According to PET-OMat-S (machine-learned potential), WNb₃Mo₂C₃ in P3m1 (remark: without LO-TO splitting) has a highest Γ-point phonon frequency of 639 1/cm.
According to PBEsol, a 2D form of PbSe (biaxially strained in plane by -1%) (remark: without LO-TO splitting) has a highest Γ-point phonon frequency of 168 1/cm.